DFT results

| formula | symmetry | system | theory | remark | result |
|---|---|---|---|---|---|
| Y6Ir3CoNi2Zn3 | Imm2, No. 44 | - | r2SCAN | - | calculated band gap Eg 0.00 eV |
| TiWB2 | Amm2 | neutral Ti-on-W antisite, 28-atom cell, from the pure elements | mBEEF | doubtful: it includes the strain energy of another functional's geometry | formation energy -0.78 eV |
| ScSnGe2 | Cmcm, No. 63 | - | PET-MAD-S 1.6 (machine-learned potential) | - | E_f -0.19 eV per atom |
| ordered Mg0.875Zn0.125O | Pmmm, No. 47 | - | HSE06 | - | calculated width of the largest electronic gap close to EF 5.742 eV; calculated energy gap between occupied and unoccupied states 5.742 eV |
| SnSi4C(100) surface | Imm2, No. 44 | 3.6-Å-thick slab | r2SCAN | - | average distance from each atom to its closest neighbor 2.083 Å; slab thickness between the outermost nuclei 4.419 Å; smallest interatomic separation 1.772 Å |
| wurtzite MgSe | P63mc | Ag substituting for Mg, 1 in 24 | PBEsol+D3(BJ) | doubtful: it includes the strain energy of another functional's geometry | substitutional energy 3.67 eV |
| La6RhCo2 | P-31m | - | r2SCAN+rVV10 | - | density of electronic states g(E) within roughly 0.2 eV on either side of the Fermi level 0.940 states/eV per atom |
| Gd2CuO4(100) surface | I4/mmm, No. 139 | 3.9-Å-thick slab | HSE06 | - | magnetization M 2.14 μB per atom |